perovskite CaTiO$_3$ with 2 Nd substituting for Ca and 1 Ca vacancy per 8 formula units (lowest arrangement found, stress-free, space group Pmm2, pseudocubic axes a ≤ b ≤ c) was studied in DFT (PBEsol) (remark: the same calculation in r2SCAN+rVV10 missed its lab check; the perovskite cell's tilts and polarity may come from its cation order; the cell is polar, so this may be a frozen ferroelectric's response), where its soft-mode frequency along a equals 45 cm-1, its soft-mode frequency along b equals 113 cm-1, its soft-mode frequency along c equals 90 cm-1, its soft-mode share of the ionic permittivity along a equals 0.60, its soft-mode share of the ionic permittivity along b equals 0.26 and its soft-mode share of the ionic permittivity along c equals 0.34.